Bi2TeO6 in Aea2 | PBEsol | conduction-band effective mass 0.46 m₀